crystal, system, method, remark, Cl-Zr distance in the product between the atoms that were meant to bond [Å]
surface-fluorinated monoclinic ZrO₂(1̄11) (F coverage: 18.0 atoms/nm²), "ligand transfer F* + SiHCl(CH3)2 → Cl* + SiHF(CH3)2, which hands Cl to a top Zr atom (originally bonded to 5 F and 3 O), A = 1.33 nm² per surface cell", r²SCAN+rVV10, "the ligand ends on another atom; the starting site has a lower form; the surface is metastable, as it has a lower form", 4.32